First-principles data

r2SCAN+rVV10 predicts that tetragonal Sr8AgBi5 (I-4, no. 82) has an electrons per atom (filled shells, Ag 4d) of 10, a band centre from the valence band top (filled shells, Ag 4d) of -4.47 eV, an electrons per atom (filled shells, Bi 6s) of 1.8, a band centre from the valence band top (filled shells, Bi 6s) of -9.72 eV, an electrons per atom (filled shells, Bi 6p) of 4.9 and a band centre from the valence band top (filled shells, Bi 6p) of -1.13 eV.
r²SCAN gives Fe2NiAu (P4/mmm) an electrons per atom (filled shells, Fe 3d) of 6.7, a band centre from the Fermi level (filled shells, Fe 3d) of -3.03 eV, an electrons per atom (filled shells, Ni 3d) of 8.8, a band centre from the Fermi level (filled shells, Ni 3d) of -2.22 eV, an electrons per atom (filled shells, Au 5d) of 9.6 and a band centre from the Fermi level (filled shells, Au 5d) of -5.80 eV.